Calculated properties

compound  space group  case  theory  remark  result
cubic TiTaNbRh  F$\bar{4}$3m  on the lattice of TiTaMoRh  rSCAN  doubtful  mean Fermi velocity 3.170 10⁵ m/s
Ti2VC3  P4/mmm  -  DFT-PBEsol  -  computed band gap 0.0 eV
tetragonal CaCuTeF  P4/nmm  -1.5% biaxial strain in the (001) plane  DFT-HSE06  -  lowest optical phonon at the zone centre (negative if imaginary) 60.19 cm⁻¹
tetragonal Li$_2$CdBr$_4$  P$\bar{4}$2m  -  PBEsol+U+D3(BJ)-ATM  -  hole mass (harmonic mean over directions) 0.891 m_e; shear modulus (Hill average) 6.25 GPa; Young's modulus (Hill average) 16.84 GPa; elastic constant C11 22.11 GPa; elastic constant C12 15.23 GPa
tetragonal Cd$_3$Pt$_4$In  I4/mmm  -  DFT-HSE06  -  volume 17 Å³ per atom
Ag2SeI4  I4/m  on the lattice of Ag2TeI4  r²SCANh  -  computed band gap 2.2 eV
rhombohedral CsRbSn$_2$O$_3$  R$\bar{3}$m  at 6 GPa  r²SCAN-L  -  computed band gap 0.8 eV
hexagonal Sc$_3$Ga$_4$Si$_2$  P$\bar{6}$2m  -  PET-MAD-S 1.6 (machine-learned potential)  -  volume 17 Å³ per atom
trigonal CaYNi$_2$As$_2$  P$\bar{3}$m1  -  PET-OMat-S (machine-learned potential)  -  bulk modulus 85 GPa
rhombohedral TiVC$_2$  R3m  -  DFT-HSE06  -  lowest optical phonon at the zone centre (negative if imaginary) 240.9 cm⁻¹
monoclinic ordered SrBr$_{0.75}$Cl$_{1.25}$  Pm  +1.8% shear strain between [100] and [010]  DFT-PBEsol  -  static dielectric constant 6
MgVO2  C2/m  +2% uniaxial strain along [100], other dimensions held  DFT-PBEsol  -  highest zone-centre vibration of the computed cell 548.7 cm⁻¹; largest spin moment on one atom 2.218 μB; energy relative to the unstrained cell 3.149 meV/atom; uniaxial stress, positive in tension 5.764 GPa
SnSi7  Amm2  -  DFT-PBEsol  -  volume 22 Å³ per atom
rhombohedral ordered Sn$_{0.25}$Ge$_{0.75}$  R$\bar{3}$m  -  MACE-MPA-0 (machine-learned potential)  -  volume 26 Å³ per atom
monoclinic La$_2$H$_2$Te$_2$SeS  Pm  -  rev-vdW-DF2  -  formation energy -1.1 eV per atom
tetragonal LuCu$_2$GaS$_4$  I$\bar{4}$  -  DFT-PBEsol  -  formation energy -0.9 eV per atom
tetragonal HfTaIr$_4$Zn$_2$  P4/mmm  -  r²SCAN+SOC  -  density of states within about 0.2 eV of the Fermi level 0.272 states/eV per atom
tetragonal NaAgGa$_2$S$_4$  I$\bar{4}$  -  PBEsol+D3  -  lowest optical phonon at the zone centre (negative if imaginary) 44.87 cm⁻¹
BaLaAuGa  F-43m  -  DFT-HSE06  -  lowest optical phonon at the zone centre (negative if imaginary) 46.76 cm⁻¹
triclinic ordered ScTe$_{0.5}$Se$_{1.5}$  P1  -  DFT-r2SCAN  -  mean distance from Te to its nearest neighbour 2.709 Å
trigonal TiNbNi$_2$Zn$_2$  P$\bar{3}$m1  -  r²SCAN+rVV10  -  formation energy -0.3 eV per atom
monoclinic In$_2$BiSbS$_2$  Cm  -3% uniaxial strain along [010]  r²SCAN+D3(BJ)  -  longest distance from In to its first shell of neighbours 2.858 Å; mean transverse strain 0.897 %
rhombohedral ordered VS$_{0.5}$Se$_{0.5}$Te  R3m  on the lattice of Zr2SSeTe2  DFT-HSE06  -  computed band gap 0.0 eV
trigonal SrMg$_2$Bi$_2$  P$\bar{3}$m1  -  DFT-PBEsol  -  lowest optical phonon at the zone centre (negative if imaginary) 54.59 cm⁻¹